Computed values

| Compound | Symmetry | Method | Electrons per atom (filled shells, Bi 6s) | Band centre from the Fermi level (filled shells, Bi 6s) [eV] | Electrons per atom (filled shells, Bi 6p) | Band centre from the Fermi level (filled shells, Bi 6p) [eV] | Electrons per atom (filled shells, Cr 3d) | Band centre from the Fermi level (filled shells, Cr 3d) [eV] |
|---|---|---|---|---|---|---|---|---|
| Bi2MgCrO6 | P-1, no. 2 | r2SCAN+U | 1.8 | -9.15 | 1.3 | -4.51 | 3.9 | -3.44 |